{"compound": "amorphous In-Zn oxide (In:Zn = 1:5)", "system": "Zn atom (bonded to 4 O at 1.99 to 2.04 Å), defect-free, quenched sample 6", "method": "LAK on r²SCAN geometries", "remark": "such values missed their lab check; a learned potential made the glass", "C_Q (e²qQ/h) of ⁶⁷Zn [MHz]": -13.2}